Calculations on Sr₃La₃Al₃Ti₂ReO₁₈ [P1̄, no. 2] with HSE06 yield a density of 6.44 g/cm³ and an energy above competing phases of 16 meV/atom.

With r2SCAN, we obtain for Mg₆RuO₈ [Fm3̄m, no. 225] a density of 4.13 g/cm³, an energy above competing phases of 38 meV/atom and a cohesive energy of 5.20 eV/atom.

Calculations on aluminum orthoborate [C2/m, no. 12] with r2SCAN yield a density of 3.79 g/cm³, an energy above competing phases of 82 meV/atom and a cohesive energy of 6.54 eV/atom.

Calculations on Sr₃ZrO₅ [C2/m, no. 12] with r2SCAN yield a density of 4.98 g/cm³, an energy above competing phases of 54 meV/atom and a cohesive energy of 6.07 eV/atom.

Calculations on Sn₃Se₇ [P3̄m1, no. 164] with r²SCAN+rVV10 yield a density of 5.78 g/cm³, an energy above competing phases of 21 meV/atom and a cohesive energy of 3.31 eV/atom.

Calculations on ScNi₂Al₂Si [P3m1, no. 156] with r2SCAN yield a density of 4.69 g/cm³, an energy above competing phases of 155 meV/atom, a cohesive energy of 4.80 eV/atom and a states at Fermi level of 0.48 per eV per atom.

Calculations on SrZr2VN5 [P63/mmc] with r2SCAN yield a density of 5.66 g/cm³, an energy above competing phases of 221 meV/atom, a cohesive energy of 5.96 eV/atom and a states at Fermi level of 0.13 per eV per atom.

Calculations on KCo₂Te₂ [Cmmm, no. 65] with r2SCAN yield a density of 5.42 g/cm³, an energy above competing phases of 86 meV/atom and a cohesive energy of 3.34 eV/atom.

Calculations on MgPtMoO6 [P-1] with r2SCAN yield a density of 6.93 g/cm³, an energy above competing phases of 122 meV/atom and a cohesive energy of 5.09 eV/atom.

Calculations on MnGa₂Si₃ [P2₁/c, no. 14] with r2SCAN yield a density of 5.38 g/cm³, an energy above competing phases of 135 meV/atom, a cohesive energy of 3.80 eV/atom and a states at Fermi level of 0.21 per eV per atom.

With r2SCAN, we obtain for La₃AuO₆ [P1̄, no. 2] (no spin) a density of 6.90 g/cm³ and a cohesive energy of 6.12 eV/atom.

With r²SCAN+rVV10, we obtain for Zr2WSe7 [C2] a density of 5.99 g/cm³, an energy above competing phases of 113 meV/atom, a cohesive energy of 4.97 eV/atom and a states at Fermi level of 0.06 per eV per atom.

Calculations on Sc₂Fe₃Ge₂Si₃ [P4/mnc, no. 128] with r2SCAN yield a density of 5.79 g/cm³, an energy above competing phases of 85 meV/atom, a cohesive energy of 4.82 eV/atom and a states at Fermi level of 0.40 per eV per atom.

With r2SCAN, we obtain for In₂SnTe [I4̄2d, no. 122] a density of 5.40 g/cm³, an energy above competing phases of 3 meV/atom, a cohesive energy of 2.82 eV/atom and a states at Fermi level of 0.00 per eV per atom.

With r²SCAN+rVV10, we obtain for CdSn₂As₂ [Pc, no. 7] a density of 6.23 g/cm³, an energy above competing phases of 26 meV/atom, a cohesive energy of 3.00 eV/atom and a states at Fermi level of 0.01 per eV per atom.

With r²SCAN+rVV10, we obtain for CoHf₂Se₆ [P3̄m1, no. 164] a density of 7.27 g/cm³, an energy above competing phases of 64 meV/atom, a cohesive energy of 4.93 eV/atom and a states at Fermi level of 0.23 per eV per atom.

With r2SCAN, we obtain for VRhGa₂ [Fm3̄m, no. 225] (no spin) a density of 8.78 g/cm³, a cohesive energy of 4.18 eV/atom and a states at Fermi level of 3.312 per eV per atom.

Calculations on MnAl3 [I4/mmm] with r2SCAN yield a density of 3.92 g/cm³, a cohesive energy of 3.72 eV/atom and a states at Fermi level of 0.397 per eV per atom. In experiments on MnAl3 (phase not stated), the density is 3.896 g/cm³ (X-ray).

Calculations on Hf₃WN₆ [R3, no. 146] with r2SCAN yield a density of 10.94 g/cm³, an energy above competing phases of 76 meV/atom and a cohesive energy of 6.98 eV/atom.

With r2SCAN, we obtain for OsB [I41md] a density of 16.10 g/cm³, an energy above competing phases of 84 meV/atom, a cohesive energy of 7.33 eV/atom and a states at Fermi level of 0.51 per eV per atom.

With r²SCAN+U, we obtain for MnFeSbO₆ [P2₁/c, no. 14] a density of 5.75 g/cm³ and an energy above competing phases of 28 meV/atom.

Calculations on CaBiFeO4 [Pmc21] with r²SCAN+U yield a density of 6.50 g/cm³ and an energy above competing phases of 75 meV/atom.

With r2SCAN, we obtain for Ge [P21] a density of 5.76 g/cm³, an energy above competing phases of 181 meV/atom and a cohesive energy of 3.70 eV/atom. Experimentally, Ge (Fd-3m) has a cohesive energy of 377 kJ/mol, or 3.91 eV per atom (atomisation enthalpy). Experimentally, Ge (diamond, Fd-3m) has a density of 5.32 g/cm³ (298 K).

With r²SCAN+rVV10, we obtain for Pd2SeS [Cccm] a density of 7.28 g/cm³, an energy above competing phases of 10 meV/atom and a cohesive energy of 4.08 eV/atom.

Calculations on CuZn₃O₃ [P2₁2₁2, no. 18] with r2SCAN yield a density of 6.23 g/cm³, an energy above competing phases of 82 meV/atom, a cohesive energy of 3.72 eV/atom and a states at Fermi level of 0.03 per eV per atom.

With r²SCAN+rVV10, we obtain for Mn₂GeTaSe₆ [P1̄, no. 2] a density of 6.06 g/cm³, an energy above competing phases of 60 meV/atom and a cohesive energy of 4.24 eV/atom.

Calculations on Mo₄O₁₁ [Pc, no. 7] with r²SCAN+U yield a density of 4.09 g/cm³.

With r²SCAN+rVV10, we obtain for ScTeI [Pmmn] a density of 4.93 g/cm³, an energy above competing phases of 5 meV/atom and a cohesive energy of 4.16 eV/atom.

Calculations on LiPb₄MnTa₅S₁₁ [R3m, no. 160] with r²SCAN+rVV10 yield a density of 8.05 g/cm³, an energy above competing phases of 23 meV/atom, a cohesive energy of 5.32 eV/atom and a states at Fermi level of 0.24 per eV per atom.

With r²SCAN+U, we obtain for Lu₂NiO₄ [P1̄, no. 2] a density of 8.95 g/cm³ and an energy above competing phases of 114 meV/atom.

Calculations on Zr₂SBr₂ [P6₃/mmc, no. 194] with r²SCAN+D4 yield a density of 5.59 g/cm³ and an energy above competing phases of -11 meV/atom.

With r²SCAN+rVV10, we obtain for ordered In₀.₇₅Al₀.₂₅Bi [P4̄3m, no. 215] a density of 6.91 g/cm³, an energy above competing phases of 11 meV/atom, a cohesive energy of 2.75 eV/atom and a states at Fermi level of 0.01 per eV per atom.